Computed values

According to r2SCAN, barium nitride hydride (Ba2NH) [No. 166] has a N quadrupolar coupling constant C_Q (absolute value) of 0.214 MHz, a highest-frequency N NQR line of 0.160 MHz, a main component V_zz of the EFG tensor at H of 0.036 ×10²¹ V/m², a η_Q(H) of 0.00, a H quadrupolar coupling constant C_Q (absolute value) of 0.0025 MHz and a highest-frequency H NQR line of 0.0018 MHz.
At the r2SCAN level, CaIrN [No. 131] shows a N quadrupolar coupling constant C_Q (absolute value) of 2.45 MHz and a highest-frequency N NQR line of 1.88 MHz.
At the r2SCAN+rVV10 level, Ba2PdAuSb2 [No. 187] shows a Pd quadrupolar coupling constant C_Q (absolute value) of 93.8 MHz and a highest-frequency Pd NQR line of 28.2 MHz.
According to r2SCAN, Mn2Pt5Al [No. 55] has an Al quadrupolar coupling constant C_Q (absolute value) of 5.99 MHz and a highest-frequency Al NQR line of 1.80 MHz.
At the r2SCAN+rVV10 level, CsRbSb2Se4 [No. 5] shows a Rb quadrupolar coupling constant C_Q (absolute value) of 10.1 MHz and a highest-frequency Rb NQR line of 5.07 MHz.
According to r2SCAN, lanthanum vanadate (LaVO4) [No. 125] has a V quadrupolar coupling constant C_Q (absolute value) of 7.75 MHz, a highest-frequency V NQR line of 1.66 MHz, a main component V_zz of the EFG tensor at O of -3.54 ×10²¹ V/m², a η_Q(O) of 0.66, an O quadrupolar coupling constant C_Q (absolute value) of 2.19 MHz and a highest-frequency O NQR line of 0.613 MHz.
According to r2SCAN, Zr2Pt2GaSb [No. 122] has a Ga quadrupolar coupling constant C_Q (absolute value) of 2.61 MHz, a highest-frequency Ga NQR line of 1.31 MHz, a main component V_zz of the EFG tensor at Sb of 1.61 ×10²¹ V/m², a η_Q(Sb) of 0.00, a Sb quadrupolar coupling constant C_Q (absolute value) of 21.1 MHz and a highest-frequency Sb NQR line of 6.33 MHz.
According to r2SCAN+U+rVV10, Cs3NaTi2Cl9 [No. 12] has a Ti quadrupolar coupling constant C_Q (absolute value) of 30.1 MHz and a highest-frequency Ti NQR line of 5.88 MHz.
According to r2SCAN+rVV10, Cs2La2ZrSe6 [No. 12] has a La quadrupolar coupling constant C_Q (absolute value) of 24.4 MHz, a highest-frequency La NQR line of 5.23 MHz, a main component V_zz of the EFG tensor at Zr of 0.64 ×10²¹ V/m², a η_Q(Zr) of 0.83, a Zr quadrupolar coupling constant C_Q (absolute value) of 2.73 MHz and a highest-frequency Zr NQR line of 0.742 MHz.
According to r2SCAN, Ba3ZrTi2O9 [No. 164] has a Ti quadrupolar coupling constant C_Q (absolute value) of 0.605 MHz and a highest-frequency Ti NQR line of 0.130 MHz.
According to r2SCAN+rVV10, CsKNaI3 [No. 11] has a K quadrupolar coupling constant C_Q (absolute value) of 1.16 MHz, a highest-frequency K NQR line of 0.642 MHz, a main component V_zz of the EFG tensor at Na of 0.125 ×10²¹ V/m², a η_Q(Na) of 0.16, a Na quadrupolar coupling constant C_Q (absolute value) of 0.316 MHz and a highest-frequency Na NQR line of 0.158 MHz.
At the r2SCAN+rVV10 level, SrBeI4 [P21/m] shows a Be quadrupolar coupling constant C_Q (absolute value) of 0.211 MHz and a highest-frequency Be NQR line of 0.106 MHz.
At the r2SCAN level, BiInIrO6 [No. 163] shows an In quadrupolar coupling constant C_Q (absolute value) of 117 MHz, a highest-frequency In NQR line of 19.5 MHz, a main component V_zz of the EFG tensor at O of 7.30 ×10²¹ V/m², a η_Q(O) of 0.83, an O quadrupolar coupling constant C_Q (absolute value) of 4.52 MHz and a highest-frequency O NQR line of 1.23 MHz.
According to r2SCAN, BaMnAgP [No. 129] has a Mn quadrupolar coupling constant C_Q (absolute value) of 13.0 MHz, a highest-frequency Mn NQR line of 3.91 MHz, a main component V_zz of the EFG tensor at Ag of 14.2 ×10²¹ V/m², a η_Q(Ag) of 0.00, a main component V_zz of the EFG tensor at P of -0.44 ×10²¹ V/m² and a η_Q(P) of 0.00.
According to r2SCAN, lithium hexafluorozirconate (Li2ZrF6) [No. 162] has a Zr quadrupolar coupling constant C_Q (absolute value) of 9.76 MHz, a highest-frequency Zr NQR line of 2.93 MHz, a main component V_zz of the EFG tensor at F of 3.75 ×10²¹ V/m² and a η_Q(F) of 0.54.
At the r2SCAN level, CrV2S4 [No. 12] shows a V quadrupolar coupling constant C_Q (absolute value) of 4.25 MHz and a highest-frequency V NQR line of 0.874 MHz.